bare TiN(100) surface, reaction [C6H5O3P]H* + Ru(EtCp)2 → [C6H5O3P]Ru(EtCp)* + EtCpH (Ru(EtCp)2 = bis(ethylcyclopentadienyl)ruthenium) at a full inhibitor layer of phenylphosphonic acid (bound by PhPO3H2 → PC6H6O3* + ½ H2; 4.5 per nm²), less one molecule per cell,, at a gas pressure of 10 Pa, in a 1.78 nm² simulation cell / transition-state theory on r²SCAN+rVV10 (remark: not checked against measurements; a higher saddle may lie on the way; no saddle was found; the products lie above the transition state; with estimated vibrations) / lg(r_net / s⁻¹) per site, competing pathways excluded, T = 150 °C: -26.3 / lg(r_net / s⁻¹) per site, competing pathways excluded, T = 250 °C: -20.5 / lg(r_net / s⁻¹) per site, competing pathways excluded, T = 350 °C: -16.7
amorphous SiO2 with 4.1 OH/nm², reaction O-[C3H9Si]* + GaCl3 → O-GaCl2* + [C3H9Si]Cl at a full inhibitor layer of (dimethylamino)trimethylsilane (bound by SiMe3(NMe2) + H* → SiC3H9* + C2H7N; 2.8 per nm²), in-plane cell area 1.45 nm² / HSE06-D3(BJ)//r²SCAN+rVV10 (remark: not checked against measurements; one patch of a glass that a learned potential made; the slab has a lower form) / transition-state energy relative to the separated reactants: 0.93 eV / ΔE‡ (from the adsorbed state): 1.69 eV / reaction energy before product desorption, relative to the separated reactants: -0.02 eV / ΔE_rxn (separated reactants → separated products): 0.04 eV
amorphous HfO2 with 6.7 OH per nm², carrying the product of O-H* + MoOF4 → O-MoOF3* + HF, reaction MoOF3* + H2 → MoHF3(OH)*, 1.19 nm² cell, gas at 10 Pa / transition-state theory on HSE06-D3(BJ)//r²SCAN+rVV10 (remark: not checked against measurements; one patch of a glass that a learned potential made; the precursor's own reaction is doubtful; with estimated vibrations) / log10 k_fwd (k_fwd in s⁻¹, adsorbed reactant) at 250 °C: -6.9
bare Cu(111), bis(hexafluoroacetylacetonato)copper adsorbed on a full inhibitor layer of aniline (bound by aniline → C6H6N* + ½ H2; 5.4 per nm²), 1.48 nm² cell / rev-vdW-DF2//r²SCAN+rVV10 (remark: not checked against measurements; crowded by its periodic images) / energy of molecular adsorption, with negative values meaning bound: -0.99 eV
clean (0001) surface of ruthenium, reaction Hf(NMe2)4 → Hf(NMe2)3* + NMe2* (Hf(NMe2)4 = tetrakis(dimethylamido)hafnium) at a full inhibitor layer of CF3C2H4SH (bound by CF3C2H4SH → C3H4SF3* + ½ H2; 5.7 per nm²), less one molecule per cell,, in-plane cell area 1.57 nm² / optB88-vdW//r²SCAN+rVV10 (remark: not checked against measurements; a surface atom is drawn up, over an unknown barrier; from a constrained structure, not a true saddle; the reference layer relaxed to a lower form) / transition-state energy relative to the separated reactants: 5.47 eV / ΔE‡ (from the adsorbed state): 6.22 eV / inhibitor-induced shift in transition-state energy (inhibited minus uninhibited surface, each at its best site): 8.03 eV
bare W(110), reaction Mo(PhEt)2 → C16H19Mo* + H* (by C-H scission; Mo(PhEt)2 = bis(ethylbenzene)molybdenum) at a full inhibitor layer of butanethiol (bound by BuSH → C4H9S* + ½ H2; 6.1 per nm²), less one molecule per cell,, 1.48 nm² cell / optB88-vdW//r²SCAN+rVV10 (remark: not checked against measurements; an unconfirmed saddle; the reference layer relaxed to a lower form) / ΔE‡ (from the adsorbed state): 1.82 eV